Simulation summary

According to r2SCAN+rVV10, the ligand transfer F* + SiCl(CH3)3 → Cl* + SiF(CH3)3, which hands Cl to a top Ga atom (originally bonded to 5 F) on fivefold site on the (011̄2) surface of GaF₃ (2.01 nm² cell) has an interatomic Cl-Ga distance in the activated complex (bond made by the reaction) of 2.25 angstrom, an interatomic Si-F distance in the activated complex (bond made by the reaction) of 2.13 angstrom, a r(Si-Cl) at the TS, bond broken of 2.55 angstrom and a minimum possible magnitude of the TS imaginary frequency of 117 1/cm.